DFT results

(NH4)2InCl5·H2O (#62) | r2SCAN+rVV10 | K0: 20 GPa
Ag33Sr20 (#8) | r2SCAN+rVV10 | K0: 34 GPa
Ga3TeY4 (#63) | DFT (r2SCAN) (remark: the magnetic order is undecided) | magnetic moment per atom: 0.1 μ_B/atom
O3RbTi (#12) | DFT (r2SCAN) | magnetic moment per atom: 0.0 μ_B/atom
CuPS4Zn (#82) | DFT (r2SCAN) | magnetic moment per atom: 0.0 μ_B/atom
Al4Cd3Se15Zn7 (#1) | DFT (r2SCAN) | magnetic moment per atom: 0.0 μ_B/atom
B2BaRu2 (#139), face: (0 0 1) | DFT (r2SCAN) | contribution of {001} to the surface area of the equilibrium crystal shape (ECS): 40 %
BiAsTe3 (Fdd2) | r2SCAN+rVV10 | cell volume per atom: 34 Å³/atom